Within r2SCAN, ScZrCoSi2 in No. 12 is found to have a log moment slope with log volume of 4.93 and a hydrostatic bulk modulus of 141 GPa.

Within r2SCAN+U, quadruple perovskite CeCu3Fe4O12 in Im-3 is found to have a log moment slope with log volume of 0.17 and a hydrostatic bulk modulus of 211 GPa.

AuCrS2 in No. 166 was studied in r2SCAN, where its log moment slope with log volume equals 0.53 and its hydrostatic bulk modulus equals 75.9 GPa.

Within r2SCAN, ordered Zr0.5Ti0.5Fe in No. 123 is found to have a log moment slope with log volume of 2.57 and a hydrostatic bulk modulus of 97.5 GPa.

Within r2SCAN, Ti4Au3Al2 in C2/m is found to have a log moment slope with log volume of 4.52 and a hydrostatic bulk modulus of 125 GPa.

GaV4Te8 in No. 216 was studied in r2SCAN+rVV10, where its log moment slope with log volume equals 0.53 and its hydrostatic bulk modulus equals 50.5 GPa.

Nb2Fe3Al in No. 194 was studied in r2SCAN, where its log moment slope with log volume equals 1.79 and its hydrostatic bulk modulus equals 164 GPa.

Within r2SCAN, Zr5FePb3 in No. 193 is found to have a log moment slope with log volume of 1.07 and a hydrostatic bulk modulus of 105 GPa.

Ba2SrNbO6 in No. 14 was studied in r2SCAN, where its log moment slope with log volume equals 0.28 and its hydrostatic bulk modulus equals 102 GPa.

Y3C in No. 71 was studied in r2SCAN+rVV10, where its log moment slope with log volume equals 0.24 and its hydrostatic bulk modulus equals 57.6 GPa.

YNiRh4Ga2 in P4/mmm was studied in r2SCAN, where its log moment slope with log volume equals 0.82 and its hydrostatic bulk modulus equals 180 GPa.

Within r2SCAN, Ta4Mn5Al in No. 123 is found to have a log moment slope with log volume of 1.08 and a hydrostatic bulk modulus of 186 GPa.

Within r2SCAN, Ti4VCo5 in No. 123 is found to have a log moment slope with log volume of 1.69 and a hydrostatic bulk modulus of 169 GPa.

Zr2CoCu in No. 11 was studied in r2SCAN, where its log moment slope with log volume equals 8.15 and its hydrostatic bulk modulus equals 123 GPa.

Y4RhIn3 in No. 123 was studied in r2SCAN, where its log moment slope with log volume equals 0.80 and its hydrostatic bulk modulus equals 69.8 GPa.

Y3Co3Zn in Cmcm was studied in r2SCAN, where its log moment slope with log volume equals 1.50 and its hydrostatic bulk modulus equals 82.9 GPa.

Y2CuAl3 in No. 8 was studied in r2SCAN, where its log moment slope with log volume equals 0.54 and its hydrostatic bulk modulus equals 81.3 GPa.

Within r2SCAN, Ti3Co2 in No. 123 is found to have a log moment slope with log volume of 1.90 and a hydrostatic bulk modulus of 145 GPa.

Within r2SCAN, Ba3Mg4In4 in Immm is found to have a log moment slope with log volume of 0.14 and a hydrostatic bulk modulus of 31.1 GPa.

Within r2SCAN, Mg5FeRh6 in No. 71 is found to have a log moment slope with log volume of 0.74 and a hydrostatic bulk modulus of 138 GPa.

Within r2SCAN, V6Au2CN in P4/mmm is found to have a log moment slope with log volume of 2.37 and a hydrostatic bulk modulus of 192 GPa.

Y4SiSb2 in No. 122 was studied in r2SCAN+rVV10, where its log moment slope with log volume equals 1.62 and its hydrostatic bulk modulus equals 70.1 GPa.

TiMn3Co4 in Im-3m was studied in r2SCAN, where its log moment slope with log volume equals 0.54 and its hydrostatic bulk modulus equals 186 GPa.

Within r2SCAN, Y5In3S in No. 193 is found to have a log moment slope with log volume of 2.35 and a hydrostatic bulk modulus of 62.5 GPa.